InGaBiI (P63mc), (10-10) surface, 4.4 Å film
functional: MACE-MPA-0 (machine-learned potential)
surface energy: 0.11 J/m2

ZnBeSe2 (P3m1, #156), (11-20) slab, 7.7 Å thin film
functional: PET-OMat-S (machine-learned potential)
surface energy: 0.24 J/m2

InI (Cmcm, #63), (100) slab, 4.7 Å thin film
functional: PBEsol
surface energy: 0.14 J/m2

WC-type NbN (P-6m2, #187), (11-20) slab, 8.9 Å thin film
functional: PBE
surface energy: 2.88 J/m2

HfTiSi2 (P21/m), (010) surface, 3.7 Å film
functional: PET-OMAD-S (machine-learned potential)
surface energy: 2.10 J/m2

Ag3Cd (P63/mmc), (0001) surface, 4.8 Å film
functional: SevenNet-0 (machine-learned potential)
surface energy: 0.64 J/m2

ordered SnS0.5Se0.5 (Pmn2_1, #31), (100) slab, 8.2 Å thin film
functional: PBEsol
remark: doubtful: it includes the strain energy of another functional's geometry
surface energy: 0.42 J/m2

BC2N (P222_1, #17), (110) slab, 7.7 Å thin film
functional: MS2
remark: doubtful: it includes the strain energy of another functional's geometry
surface energy: 3.29 J/m2

BSbO4 (I4_1/amd, #141), (110) slab, 4.4 Å thin film
functional: LDA
remark: doubtful: it includes the strain energy of another functional's geometry
surface energy: 1.56 J/m2

B1 TaC, (001) slab, 11.2 Å thin film
functional: PBEsol
remark: doubtful: it includes the strain energy of another functional's geometry
surface energy: 1.83 J/m2
experimental value: TaC (phase not stated): mean surface energy 1.29 J/m² (1373 K)

ordered Sr0.5Ca0.5CuSb (P-3m1, #164), (11-20) slab, 9.0 Å thin film
functional: PBEsol
remark: doubtful: it includes the strain energy of another functional's geometry
surface energy: 0.87 J/m2

In (P63/mmc), (10-10) surface, 8.6 Å film
functional: PBE+rVV10L
remark: doubtful: it includes the strain energy of another functional's geometry
surface energy: 0.45 J/m2
experimental value: In (I4/mmm): mean surface energy 0.63 J/m² (generally measured just below the melting point)

GeSc2Te4 (I-4m2, #119), (100) slab, 5.8 Å thin film
functional: PET-MAD-S 1.6 (machine-learned potential)
surface energy: 0.19 J/m2

half-Heusler ZnLiP, (110) slab, 14.2 Å thin film
functional: PET-OMAD-S (machine-learned potential)
surface energy: 0.71 J/m2

AlAg (I4_1/amd, #141), (001) slab, 6.3 Å thin film
functional: PET-OMat-S (machine-learned potential)
surface energy: 0.93 J/m2

H4NF (P6_3mc, #186), (10-10) slab, 3.8 Å thin film
functional: r²SCAN
surface energy: 0.18 J/m2

HfPdO3 (R-3, #148), (11-20) slab, 8.2 Å thin film
functional: PBEsol
remark: doubtful: it includes the strain energy of another functional's geometry
surface energy: 0.30 J/m2

PtTiSi2 (Pmc2_1, #26), (010) slab, 9.4 Å thin film
functional: r²SCAN
remark: doubtful: it includes the strain energy of another functional's geometry
surface energy: 1.37 J/m2

ordered In0.5Ga0.25Al0.25N (P3m1, #156), (11-20) slab, 6.7 Å thin film
functional: PBE
surface energy: 1.23 J/m2

fluorite-type BaCl2, (110) slab, 7.7 Å thin film
functional: r²SCAN
remark: doubtful: it includes the strain energy of another functional's geometry
surface energy: 0.32 J/m2

NbMo5 (Cmmm), (010) surface, 6.7 Å film
functional: PBE
remark: doubtful: it includes the strain energy of another functional's geometry
surface energy: 2.77 J/m2

ordered InP0.5As0.5 (R-3m, #166), (11-20) slab, 5.9 Å thin film
functional: LDA
remark: doubtful: it includes the strain energy of another functional's geometry
surface energy: 0.92 J/m2

B-Ta2O5 (C2/c, #15), (001) slab, 5.4 Å thin film
functional: SevenNet-l3i5 (machine-learned potential)
surface energy: 1.38 J/m2

AgNiSn2 (P-3m1), (10-10) surface, 7.2 Å film
functional: PBE
surface energy: 0.80 J/m2